Sr$_6$HoSc(BO$_3$)$_6$ in R-3, rhombohedral; r2SCAN (remark: 4f levels left out); calculated energy gap 5.27 eV
CdAs$_2$ in P4$_3$2$_1$2, tetragonal; r²SCAN+rVV10; calculated energy gap 0.00 eV; vs lab value: CdAs2 (I4122): band gap = 1.0 eV (298 K)
Be2AlPSe2 in Cmc21; HSE06; calculated energy gap 3.18 eV
ordered Hg$_{0.25}$Cd$_{0.75}$Se in P-4m2, tetragonal; r²SCAN+rVV10; calculated energy gap 0.53 eV